DFT results

isolated Ni adatom on Rh(111) under 1.5% biaxial tensile strain by transition-state theory on PBEsol (remark: not checked against measurements; only a scale, as the barrier is under 3 kT) => single-path hopping rate in the most favourable direction at 400 °C 1.7e+11 s⁻¹
a single P adatom on bare ZrN(100) by transition-state theory on r2SCAN+rVV10 (remark: this method missed its lab check on barriers; the program warned about an electronic state) => single-path hopping rate in the most favourable direction at 25 °C 3.4e-10 s⁻¹, single-path hopping rate in the most favourable direction at 100 °C 1e-05 s⁻¹, single-path hopping rate in the most favourable direction at 250 °C 1.4 s⁻¹, single-path hopping rate in the most favourable direction at 400 °C 980 s⁻¹